Calculated properties

Within r2SCAN+rVV10//rev-vdW-DF2, EtCpH on Ir(111) (EtCpH: 1-ethylcyclopentadiene) (remark: the same calculation in rev-vdW-DF2 missed its lab check on binding energies) is found to have a harmonic free energy of adsorption at 10 Pa (200 °C) of -1.51 eV, a harmonic free energy of adsorption at 10 Pa (300 °C) of -1.20 eV and a harmonic free energy of adsorption at 10 Pa (400 °C) of -0.89 eV.

a single gas-phase pair of neutral Mg and Re atoms (lowest electronic state found, unrestricted calculation) was studied in scalar-relativistic r2SCAN, where its net number of unpaired spins (0.25 Å apart) equals 1, its net number of unpaired spins (0.3 Å apart) equals 1, its net number of unpaired spins (0.35 Å apart) equals 1, its net number of unpaired spins (0.4 Å apart) equals 1, its net number of unpaired spins (0.45 Å apart) equals 1 and its net number of unpaired spins (0.5 Å apart) equals 1.